DFT results

| Compound | Symmetry | Functional | Result |
|---|---|---|---|
| Pt₃Nb | P4/mmm | DFT-PBEsol | elastic constant C13 201.2 GPa; elastic constant C33 419.3 GPa; elastic constant C44 121.3 GPa; Drude plasma energy (mean over directions) 7.008 eV; Drude plasma energy (in the basal plane) 7.866 eV; Drude plasma energy (along c) 4.857 eV |
| Zn₃CdMgSe₅ | R3m | DFT-PBEsol | elastic constant C13 37.54 GPa; elastic constant C33 104.6 GPa; elastic constant C44 17.46 GPa; Poisson's ratio (Hill average) 0.335; longitudinal speed of sound in a polycrystal 4.141 km/s; transverse speed of sound in a polycrystal 2.062 km/s |
| In4AlP5 | R3m | DFT-PBEsol | elastic constant C13 39.88 GPa; elastic constant C33 132.6 GPa; elastic constant C44 30.00 GPa; Poisson's ratio (Hill average) 0.290; Vickers hardness (empirical estimate) 5.173 GPa; longitudinal speed of sound in a polycrystal 5.148 km/s |
| VCo3Al2 | P4/mmm | DFT-PBEsol | elastic constant C13 167.2 GPa; elastic constant C33 287.5 GPa; elastic constant C44 133.6 GPa; largest spin moment on one atom 0.699 μB; Poisson's ratio (Hill average) 0.302; longitudinal speed of sound in a polycrystal 6.825 km/s |
| Al₂AuTi | P4/mmm | DFT-PBEsol | elastic constant C13 94.01 GPa; elastic constant C33 205.9 GPa; elastic constant C44 81.01 GPa; Drude plasma energy (mean over directions) 4.693 eV; Drude plasma energy (in the basal plane) 4.505 eV; Drude plasma energy (along c) 5.050 eV |
| AlHfC₂ | P4/mmm | HISS | elastic constant C13 103.7 GPa; elastic constant C33 338.1 GPa; elastic constant C44 75.57 GPa; Poisson's ratio (Hill average) 0.287; longitudinal speed of sound in a polycrystal 6.383 km/s; transverse speed of sound in a polycrystal 3.490 km/s |
| Sr3AsClBr2 | P4/mmm | DFT (LDA) | elastic constant C13 8.88 GPa; elastic constant C33 92.94 GPa; elastic constant C44 14.11 GPa; Poisson's ratio (Hill average) 0.250; longitudinal speed of sound in a polycrystal 4.138 km/s; transverse speed of sound in a polycrystal 2.389 km/s |
| ZrSc₂SrO₆ | P3̄m1 | DFT-r2SCAN | elastic constant C13 116.8 GPa; elastic constant C33 260.0 GPa; elastic constant C44 53.78 GPa; Poisson's ratio (Hill average) 0.342; longitudinal speed of sound in a polycrystal 7.121 km/s; transverse speed of sound in a polycrystal 3.492 km/s |
| Ba₄OSe₃ | R3̄m | DFT-PBEsol | elastic constant C13 32.50 GPa; elastic constant C33 69.40 GPa; elastic constant C44 31.54 GPa; Poisson's ratio (Hill average) 0.338; longitudinal speed of sound in a polycrystal 3.500 km/s; transverse speed of sound in a polycrystal 1.731 km/s |
| SnNiPd₂ | P4/mmm | DFT-PBEsol | elastic constant C13 142.6 GPa; elastic constant C33 258.8 GPa; elastic constant C44 84.58 GPa; Drude plasma energy (mean over directions) 1.534 eV; Drude plasma energy (in the basal plane) 1.461 eV; Drude plasma energy (along c) 1.669 eV |
| GaPd₂Ba | R3̄m | DFT-PBEsol | elastic constant C13 33.85 GPa; elastic constant C33 82.51 GPa; elastic constant C44 13.95 GPa; Drude plasma energy (mean over directions) 4.522 eV; Drude plasma energy (in the basal plane) 5.238 eV; resistivity times mean free path, ρλ (mean over directions) 14.18 10⁻¹⁶ Ω m² |
| TlKH₂Cl₄ | I422 | DFT-PBEsol | elastic constant C13 11.36 GPa; elastic constant C33 21.85 GPa; elastic constant C44 6.60 GPa; Poisson's ratio (Hill average) 0.304; longitudinal speed of sound in a polycrystal 2.874 km/s; transverse speed of sound in a polycrystal 1.526 km/s |
| AlGaS₃ | R3c | DFT-r2SCAN | elastic constant C13 56.18 GPa; elastic constant C33 182.4 GPa; elastic constant C44 36.11 GPa; Poisson's ratio (Hill average) 0.303; longitudinal speed of sound in a polycrystal 6.743 km/s; transverse speed of sound in a polycrystal 3.583 km/s |
| AlYLa₂O₆ | R3̄ | DFT-PBEsol | elastic constant C13 90.48 GPa; elastic constant C33 251.5 GPa; elastic constant C44 38.82 GPa; Poisson's ratio (Hill average) 0.350; longitudinal speed of sound in a polycrystal 5.942 km/s; transverse speed of sound in a polycrystal 2.856 km/s |
| YGaCO | R-3m | DFT-PBEsol | elastic constant C13 96.38 GPa; elastic constant C33 252.0 GPa; elastic constant C44 89.10 GPa; Poisson's ratio (Hill average) 0.241; longitudinal speed of sound in a polycrystal 7.060 km/s; transverse speed of sound in a polycrystal 4.125 km/s |
| CuAgSi | P6̄m2 | DFT-HSE06 | elastic constant C13 71.31 GPa; elastic constant C33 143.0 GPa; elastic constant C44 2.40 GPa; Poisson's ratio (Hill average) 0.427 |
| Zn₄BeS₄Se | R3m | DFT-PBEsol | elastic constant C13 46.07 GPa; elastic constant C33 157.2 GPa; elastic constant C44 30.03 GPa; Poisson's ratio (Hill average) 0.304; longitudinal speed of sound in a polycrystal 5.441 km/s; transverse speed of sound in a polycrystal 2.888 km/s |
| Sr3Se2Te | P-3m1 | DFT (LDA) | elastic constant C13 33.15 GPa; elastic constant C33 72.13 GPa; elastic constant C44 38.89 GPa; Poisson's ratio (Hill average) 0.244; longitudinal speed of sound in a polycrystal 4.122 km/s; transverse speed of sound in a polycrystal 2.397 km/s |
| Hf₂As | I4/mmm | DFT-PBEsol | elastic constant C13 91.44 GPa; elastic constant C33 178.0 GPa; elastic constant C44 58.29 GPa; Drude plasma energy (mean over directions) 4.313 eV; Drude plasma energy (in the basal plane) 3.579 eV; Drude plasma energy (along c) 5.495 eV |
| Ag₆SrF₈ | R3̄ | DFT-PBEsol | elastic constant C13 58.59 GPa; elastic constant C33 79.16 GPa; elastic constant C44 23.46 GPa; Poisson's ratio (Hill average) 0.415; longitudinal speed of sound in a polycrystal 3.393 km/s; transverse speed of sound in a polycrystal 1.290 km/s |
| KCsS | P4₂/mmc | GAM | elastic constant C13 8.66 GPa; elastic constant C33 28.58 GPa; elastic constant C44 2.24 GPa; Poisson's ratio (Hill average) 0.360; longitudinal speed of sound in a polycrystal 2.825 km/s; transverse speed of sound in a polycrystal 1.322 km/s |
| ZnNiPdLa | R3m | DFT-HSE06 | elastic constant C13 56.13 GPa; elastic constant C33 121.0 GPa; elastic constant C44 24.78 GPa; Poisson's ratio (Hill average) 0.339; longitudinal speed of sound in a polycrystal 3.914 km/s; transverse speed of sound in a polycrystal 1.932 km/s |
| Al5P2As3 | I-4m2 | DFT-PBEsol | elastic constant C13 58.96 GPa; elastic constant C33 114.6 GPa; elastic constant C44 54.24 GPa; Poisson's ratio (Hill average) 0.272; Vickers hardness (empirical estimate) 6.330 GPa; longitudinal speed of sound in a polycrystal 6.463 km/s |
| SnGeS4 | I-4 | DFT-PBEsol | elastic constant C13 18.80 GPa; elastic constant C33 32.00 GPa; elastic constant C44 18.27 GPa; Poisson's ratio (Hill average) 0.249; longitudinal speed of sound in a polycrystal 2.939 km/s; transverse speed of sound in a polycrystal 1.698 km/s |
| Pt₂NbAl | P4/mmm | DFT-HSE06 | elastic constant C13 200.8 GPa; elastic constant C33 307.4 GPa; elastic constant C44 134.6 GPa; Poisson's ratio (Hill average) 0.330; longitudinal speed of sound in a polycrystal 4.991 km/s; transverse speed of sound in a polycrystal 2.514 km/s |
| ordered Cs₀.₅K₀.₅Br | R3̄m | HSE12 | elastic constant C13 9.68 GPa; elastic constant C33 18.99 GPa; elastic constant C44 9.48 GPa; Poisson's ratio (Hill average) 0.279; longitudinal speed of sound in a polycrystal 2.553 km/s; transverse speed of sound in a polycrystal 1.413 km/s |
| HfYN₂ | R3̄m | DFT-PBEsol | elastic constant C13 129.5 GPa; elastic constant C33 424.1 GPa; elastic constant C44 180.3 GPa; Drude plasma energy (mean over directions) 6.422 eV; Drude plasma energy (in the basal plane) 6.248 eV; Drude plasma energy (along c) 6.755 eV |
| K₂TeBr₄I₂ | I4/m | DFT-PBEsol | elastic constant C13 9.94 GPa; elastic constant C33 23.89 GPa; elastic constant C44 6.34 GPa; Poisson's ratio (Hill average) 0.298; longitudinal speed of sound in a polycrystal 2.137 km/s; transverse speed of sound in a polycrystal 1.146 km/s |
| HgSc2Se4 | P-42m | DFT-PBEsol | elastic constant C13 21.36 GPa; elastic constant C33 32.57 GPa; elastic constant C44 10.32 GPa; Poisson's ratio (Hill average) 0.355; longitudinal speed of sound in a polycrystal 2.685 km/s; transverse speed of sound in a polycrystal 1.272 km/s |
| Ag₂MgSiTe₄ | I4̄ | DFT-HSE06 | elastic constant C13 35.30 GPa; elastic constant C33 53.24 GPa; elastic constant C44 19.80 GPa; Poisson's ratio (Hill average) 0.340; longitudinal speed of sound in a polycrystal 3.429 km/s; transverse speed of sound in a polycrystal 1.687 km/s |
| ordered Rb₁.₅K₀.₅Te | P4̄m2 | DFT-PBEsol | elastic constant C13 8.71 GPa; elastic constant C33 21.65 GPa; elastic constant C44 5.46 GPa; Poisson's ratio (Hill average) 0.304; longitudinal speed of sound in a polycrystal 2.578 km/s; transverse speed of sound in a polycrystal 1.367 km/s |
| AlAgSiTe₄ | I4̄ | DFT-PBEsol | elastic constant C13 27.28 GPa; elastic constant C33 50.93 GPa; elastic constant C44 26.40 GPa; Poisson's ratio (Hill average) 0.261; longitudinal speed of sound in a polycrystal 3.321 km/s; transverse speed of sound in a polycrystal 1.887 km/s |